Computed values

Task: estimate the r2SCAN+rVV10 result for Al replacing Sn (Al_Sn) (site 2 of 2) in ZrSn₂SSe₅ (P3m1) (substituted fraction x = 1/8).
Answer: theoretical widest gap near the Fermi level 0.500 eV and theoretical gap between filled and empty levels 0.000 eV

Task: estimate the DFT-PBEsol result for the (001) surface of K3SbS4 (I-43m) (11.5 Å film).
Answer: mean distance to the nearest neighbour 2.645 Å, distance between the film's outermost nuclei 10.19 Å and shortest distance between two atoms 2.343 Å